Calculated properties

Task: estimate the DFT (PBE) result for α-quartz silicon dioxide (space group P3$_2$21) (biaxially strained by -1.2% in the (0001) plane).
Answer: energy relative to the unstrained cell 1.346 meV/atom and mean in-plane stress, positive in tension -0.950 GPa

Q: What does DFT-LDA give for ordered In$_{0.75}$Ga$_{0.25}$Se (space group I$\bar{4}$2m) (biaxially strained by -0.5% in the (001) plane)?
A: The energy relative to the unstrained cell is 0.247 meV/atom and the mean in-plane stress, positive in tension is -0.323 GPa.

Task: estimate the DFT (PBEsol) result for ordered Hg$_{0.5}$Zn$_{0.5}$Se$_{0.5}$Te$_{0.5}$ (space group R3m) (biaxially strained by -3% in the (10$\bar{1}$0) plane).
Answer: energy relative to the unstrained cell 13.31 meV/atom and mean in-plane stress, positive in tension -2.486 GPa

Q: What does SevenNet-0 (machine-learned potential) give for ZnMn$_3$F$_8$ (space group P$\bar{4}$2m) (uniaxial strain ε = -1.2% along [001])?
A: The energy relative to the unstrained cell is 0.559 meV/atom and the uniaxial stress, positive in tension is -1.244 GPa.

Q: What does DFT (PBE) give for Li$_3$AlAs$_2$Mo$_2$O$_{14}$ (space group P$\bar{1}$) (uniaxial strain ε = +1.2% along [001])?
A: The energy relative to the unstrained cell is 0.389 meV/atom and the uniaxial stress, positive in tension is 1.240 GPa.

Task: estimate the r2SCAN meta-GGA result for Cs$_3$BrI$_2$ (space group I4/mmm) (biaxially strained by -2.25% in the (001) plane).
Answer: energy relative to the unstrained cell 5.376 meV/atom and mean in-plane stress, positive in tension -0.721 GPa

Task: estimate the r2SCAN meta-GGA result for ordered W$_{0.375}$Mo$_{0.625}$ (space group C2) (biaxially strained by +2.4% in the (001) plane) (remark: doubtful).
Answer: energy relative to the unstrained cell 25.39 meV/atom

Task: estimate the PET-OMAD-S (machine-learned potential) result for SiGe5N8 (space group Pm) (+1.5% uniaxial strain along [001], other dimensions held).
Answer: energy relative to the unstrained cell 2.524 meV/atom and uniaxial stress, positive in tension 4.484 GPa

Task: estimate the PBEsol+D3(BJ) result for ordered AlP$_{0.5}$As$_{0.5}$ (space group P3m1) (biaxially strained by +1.2% in the (0001) plane).
Answer: energy relative to the unstrained cell 3.380 meV/atom and mean in-plane stress, positive in tension 2.107 GPa

Q: What does PET-OMAD-S (machine-learned potential) give for SiP2O7 (space group P63/m) (+2% biaxial strain in the (0001) plane, other dimensions held)?
A: The energy relative to the unstrained cell is 4.520 meV/atom and the mean in-plane stress, positive in tension is 2.983 GPa.

Q: What does DFT (PBE) give for ordered Sc$_{0.5}$Ga$_{0.5}$N (space group R$\bar{3}$m) (+1% (0001) biaxial strain, out-of-plane dimension fixed)?
A: The energy relative to the unstrained cell is 3.213 meV/atom and the mean in-plane stress, positive in tension is 4.969 GPa.

Q: What does rev-vdW-DF2 give for WSeTe (space group P3m1) (biaxially strained by -2.4% in the (0001) plane)?
A: The energy relative to the unstrained cell is 16.43 meV/atom and the mean in-plane stress, positive in tension is -4.935 GPa.

Task: estimate the DFT (PBEsol) result for ordered AlSb$_{0.75}$As$_{0.25}$ (space group Amm2) (biaxially strained by +1.6% in the (001) plane).
Answer: energy relative to the unstrained cell 3.614 meV/atom and mean in-plane stress, positive in tension 1.308 GPa

Q: What does SevenNet-0 (machine-learned potential) give for Sc2Mo4Al3C3 (space group Cmcm) (+1.6% biaxial strain in the (001) plane)?
A: The energy relative to the unstrained cell is 4.528 meV/atom and the mean in-plane stress, positive in tension is 3.129 GPa.

Task: estimate the rigid-ion Morse (force field) result for ordered Mg$_{0.2}$Zn$_{0.8}$O (space group C2/m) (uniaxial strain ε = +0.75% along [001]).
Answer: energy relative to the unstrained cell 0.472 meV/atom and uniaxial stress, positive in tension 2.220 GPa

Q: What does PET-MAD-S 1.6 (machine-learned potential) give for SnGe3Te4 (space group C2/m) (+0.8% uniaxial strain along [001])?
A: The energy relative to the unstrained cell is 0.295 meV/atom and the uniaxial stress, positive in tension is 0.413 GPa.

Task: estimate the GFN1-xTB (tight binding) result for 4H-silicon carbide (biaxially strained by -1.2% in the (0001) plane).
Answer: energy relative to the unstrained cell 5.121 meV/atom and mean in-plane stress, positive in tension -6.147 GPa

Q: What does EAM (force field) give for Ni$_3$Pt$_2$Fe$_3$ (space group P4mm) (uniaxial strain ε = -3% along [110])?
A: The energy relative to the unstrained cell is 4.629 meV/atom and the uniaxial stress, positive in tension is -4.718 GPa.

Task: estimate the r2SCAN meta-GGA result for Ga$_4$Pt$_4$YLa (space group P4mm) (biaxially strained by -1% in the (001) plane).
Answer: energy relative to the unstrained cell 0.904 meV/atom and mean in-plane stress, positive in tension -0.986 GPa

Q: What does SevenNet-l3i5+D3(BJ) (machine-learned potential) give for SnSiGeAs$_4$ (space group P2) (biaxially strained by -0.5% in the (001) plane)?
A: The energy relative to the unstrained cell is 0.268 meV/atom and the mean in-plane stress, positive in tension is -0.357 GPa.

Task: estimate the GFN1-xTB (tight binding) result for ordered Si$_{0.5}$Sn$_{0.5}$ (space group P6$_3$mc) (biaxially strained by +1% in the (0001) plane).
Answer: energy relative to the unstrained cell 1.942 meV/atom and mean in-plane stress, positive in tension 1.126 GPa

Q: What does r2SCAN meta-GGA give for Ru$_3$TiO$_8$ (space group Immm) (biaxially strained by +1.6% in the (001) plane) (remark: doubtful)?
A: The energy relative to the unstrained cell is 9.397 meV/atom.

Task: estimate the MACE-MPA-0 (machine-learned potential) result for Pb$_4$MgSSe$_4$ (space group I4mm) (+2.4% (110) biaxial strain, out-of-plane dimension fixed).
Answer: energy relative to the unstrained cell 8.625 meV/atom and mean in-plane stress, positive in tension 1.786 GPa

Q: What does DFT (PBEsol) give for Ta$_3$NaO$_8$ (space group Pmmn) (uniaxial strain ε = +2.4% along [010])?
A: The energy relative to the unstrained cell is 2.641 meV/atom and the uniaxial stress, positive in tension is 2.622 GPa.